With PET-MAD-S 1.6 (machine-learned potential), we obtain for monoclinic HfTiWMoSi4 [#6] (2 + 2 superlattice) (remark: doubtful: it relaxed to a cell whose proportions differ from the given one's by over 8%) a ΔE_f of -0.3 eV atom⁻¹.